HSE06 hybrid DFT predicts that scandium-site tungsten (W_Sc) in ScHfZr2N (scandium hafnium zirconium nitride) (P2/m) (1/6 substitution) has a DOS within ~0.4 eV of EF of 0.623 states/eV per atom. LAK gives MnFePd4Al8 intermetallic (P2/m) (remark: doubtful: it includes the strain energy of another functional's geometry) a mixing energy relative to MnPd2Al4 and FePd2Al4 in the R-3m structure of -14.00 meV per atom.